First-principles data

Within DFT (r2SCAN), Sc3Ru3Ge2P (space group P-62m) is found to have a Sc 3d PDOS at EF (states/eV/Sc atom) of 0.31, a Ru 4d PDOS at EF (states/eV/Ru atom) of 0.64, a Ge 4s PDOS at EF (states/eV/Ge atom) of 0.008, a Ge 4p PDOS at EF (states/eV/Ge atom) of 0.19 and a P 3p PDOS at EF (states/eV/P atom) of 0.083. TaCl4 (space group C2/m) was studied in r2SCAN+rVV10 shifted to the HSE06 gap, where its refractive index nearly perpendicular to (100) at a wavelength of 589 nm equals 2.01, its refractive index n for 589 nm light polarised at 6° to the c axis equals 2.36 and its refractive index nb at 589 nm equals 2.46. Within DFT (r2SCAN), Na5CuO2(OH)2 (space group Pnma) is found to have a 3d orbital population per Cu atom (occupied states) of 9.5, an occupied Cu 3d band centre relative to the VBM of -1.49 eV, a 2p orbital population per O atom (occupied states) of 5.3, an occupied O 2p band centre relative to the VBM of -2.93 eV, a 1s orbital population per H atom (occupied states) of 0.3 and an occupied H 1s band centre relative to the VBM of -6.40 eV. Within r2SCAN+rVV10, Ba2RhPt (space group R3m) is found to have an interband contribution to ε2 at 0.5 eV of 4.9, an interband contribution to ε2 at 0.75 eV of 8.3, an interband contribution to ε2 at 1 eV of 16, an interband contribution to ε2 at 1.25 eV of 17, an interband contribution to ε2 at 1.5 eV of 21 and an interband contribution to ε2 at 2 eV of 14.